Crystal  Method  Remark  Result
one Cs atom on free-standing graphene with a trivacancy  r2SCAN+rVV10  this method missed its lab check  depth of the deepest binding site below the free-atom energy (positive if bound) 3.03 eV; ETS − E_free atom for penetration through the sheet 2.90 eV; energy relative to bulk Cs at its deepest site -2.25 eV; saddle-point energy for Cs permeation through the sheet, relative to bulk Cs 3.68 eV; most favourable site energy, adatom on the perfect sheet taken as zero -1.28 eV; energy relative to an adatom on the pristine sheet at the transition state for passing through 4.65 eV
free-standing defect-free graphene with one Ru adatom, at 2% biaxial tensile strain  HSE06+rVV10 on r2SCAN+rVV10 geometries  the same calculation in r2SCAN+rVV10 missed its lab check  depth of the deepest binding site below the free-atom energy (positive if bound) 1.62 eV
single O atom on freestanding graphene with one C monovacancy  RPBE-D3(0) on r2SCAN+rVV10 geometries  barely checked against measurements  E(host) + E(free atom) − E(host + atom) at the lowest-energy site 7.23 eV; energy relative to ½ O2 (at its deepest site) -4.35 eV; energy relative to an adatom on the pristine sheet (at its deepest site) -5.41 eV
one Sn atom on free-standing monolayer 1H-TaS2 with one Ta vacancy  rev-vdW-DF2  the same calculation in r2SCAN+rVV10 missed its lab check  depth of the deepest binding site below the free-atom energy (positive if bound) 5.35 eV; ETS − E_free atom for penetration through the sheet -4.33 eV; energy relative to bulk Sn at its deepest site -2.06 eV; saddle-point energy for Sn permeation through the sheet, relative to bulk Sn -1.04 eV; most favourable site energy, adatom on the perfect sheet taken as zero -1.47 eV; energy relative to an adatom on the pristine sheet at the transition state for passing through -0.45 eV